DFT results

Rh₃BaB₂ (P6/mmm) | optB88-vdW | mean atomic volume: 14 Å³ per atom
Ga4AsP2Sb (I-4) | r2SCAN | mean atomic volume: 23 Å³ per atom
ZnGaSnBi3 (C2) | HSE06 | calculated bandgap: 0.0 eV
Ga₂Mg₃O₆ (R3m) | GW (G0W0 from HSE06) | calculated direct band gap: 5.193 eV
ZnMn₃C (Pm-3m), under biaxial strain of +2.4% in the (110) plane, other dimensions fixed | r2SCAN (remark: doubtful) | total energy per atom referenced to zero strain: 13.13 meV/atom
La2ScInO (P4/mmm) | r²SCAN+rVV10 | density of states within about 0.2 eV of the Fermi energy: 0.895 states/eV per atom
WZr₂S₆ (C2/m) | optB88-vdW | density of states within about 0.2 eV of the Fermi energy: 0.571 states/eV per atom
AgSr₂As (R-3m) | rMS-RPBEl | me*: 0.27 m0
inverse Heusler CoTi₂Si | HSEsol (remark: doubtful) | calculated bandgap: 0.8 eV
Al2Ga2SbAs3 (Pmm2), +1.5% biaxial strain in the (001) plane, other dimensions held | LDA | total energy per atom referenced to zero strain: 5.008 meV/atom | average in-plane stress (tensile positive): 2.241 GPa
Cu₂Ni₃La (Cmmm) | r2SCAN | electron-phonon interaction constant lambda: 0.230 | conduction-electron mean free path at 300 K: 8.402 nm
W5Ag (Cmmm), +2% biaxial strain in the (001) plane | HISS | mean atomic volume: 16 Å³ per atom
Al₄Co₆VMn (I4/mmm) | PBEsol | calculated bandgap: 0.0 eV
chalcopyrite CdSiP₂ | HSE06 | calculated direct band gap: 2.007 eV; vs measured: smallest direct gap = 2.65 eV (298 K)
CrB-type NiB | PBEsol | lowest optical-branch frequency at the BZ center (negative for an imaginary mode): 207.7 1/cm
NiRu₂ (P-3m1), +2.4% biaxial strain parallel to (0001) | PBEsol | density of states within about 0.2 eV of the Fermi energy: 1.450 states/eV per atom | avg. Fermi velocity vF: 3.487 10⁵ m/s | directionally averaged bare plasma frequency: 7.148 eV | ωp (basal plane): 7.763 eV | free-carrier plasma energy in the c direction: 5.723 eV | directionally averaged resistivity–mean free path product: 4.461 10⁻¹⁶ Ω m²
K₂NaI₃ (P-3m1) | HSE06+BSE | 589 nm refractive index with excitonic contributions included: 1.992
inverse Heusler Mn2RuSn (F-43m), -0.5% biaxial strain in the (111) plane | r²SCAN+rVV10 | density of states within about 0.2 eV of the Fermi energy: 0.313 states/eV per atom | avg. Fermi velocity vF: 4.967 10⁵ m/s | spin polarization ratio near the Fermi energy: 68.63 % | largest atomic spin magnetic moment: 3.981 μ_B
VCuN₂ (R-3m) | r2SCAN | mean atomic volume: 9 Å³ per atom
Ni₃La₂Ge (P-6m2), +1% biaxial strain parallel to (0001) | r2SCAN | out-of-plane strain normal to (0001): -1.023 %
VNb₂Ti₂N₅ (P3m1) | PET-OMAD-S (machine-learned potential) | VRH shear modulus G: 191.9 GPa | Young's modulus (Voigt–Reuss–Hill average): 469.3 GPa | C11: 525.3 GPa | C12: 133.9 GPa | C13: 138.1 GPa | C33: 687.7 GPa
Na4Be4As3P (Imm2) | PBEsol (remark: doubtful) | ε∞ (isotropic average): 8.121 | isotropically averaged refractive index n(λ → ∞): 2.850
AgBC4P2N2 (Cmm2) | PBEsol | mean atomic volume: 22 Å³ per atom
TlYSe₃ (R3m) | MACE-MPA-0+D3(BJ) (machine-learned potential) (remark: without LO-TO splitting) | highest Γ-point phonon frequency: 211 1/cm